Simulation summary

crystal & system & functional & remark & result \\
\hline
V_As near the HfO2/GaAs(110) interface & 0.9 Å deep in GaAs, measured from interface 1 (upper (110) face of GaAs against HfO2), 3 Ga + 1 Hf neighbours & HISS & one site in one model; a metastable level in HSE06; the same calculation in HSE06 missed its lab check & ε(+3/+2) − E_VBM, GaAs 0.47 eV \\
Ga on As's site near the interface of Al2O3 on As-terminated GaAs(001) & 1.5 Å into the GaAs from interface 2, the lower As-terminated (001) face of GaAs against Al2O3, at a site bonded to 1 Al + 1 As + 2 Ga & TASK & one site in one model; a metastable level in HSE06; includes a wider rearrangement of the stack; not converged with the cell's size; the same calculation in HSE06 missed its lab check & ε(+1/0) − E_VBM, GaAs 0.18 eV \\